Computed values

r²SCAN run on AcAmB12 in P4/mmm finished: actinium 6d density of states at the Fermi energy per eV per actinium atom = 0.18, actinium 5f density of states at the Fermi energy per eV per actinium atom = 0.058, americium 6d density of states at the Fermi energy per eV per americium atom = 0.18, americium 5f density of states at the Fermi energy per eV per americium atom = 0.32, boron 2p density of states at the Fermi energy per eV per boron atom = 0.040